Computed values

C14 Nb2Ni3Si, neutral vacant Nb site, 36-atom simulation cell, with respect to the elemental phases by r2SCAN+rVV10 (remark: doubtful: it includes the strain energy of another functional's geometry) → formation enthalpy 2.0 eV
yttrium iron germanide (YFeGe2) [R-3m], neutral Ge-on-Fe antisite, 32-atom simulation cell, with respect to the elemental phases by N12 (remark: not the ground state; doubtful: it includes the strain energy of another functional's geometry) → formation enthalpy 0.6 eV
monoclinic V6C5 [C2/m], neutral vacant C site (site 1 of 3), carbon-rich, 33 atoms/cell by DFT-r2SCAN → formation enthalpy 1.7 eV
cadmium zinc oxide (Cd3ZnO4) [Cmmm], neutral vacant O site (next to 5 Cd and 1 Zn), 32-atom simulation cell, with respect to the elemental phases by DFT-HSE06 (remark: doubtful: it includes the strain energy of another functional's geometry) → formation enthalpy 3.0 eV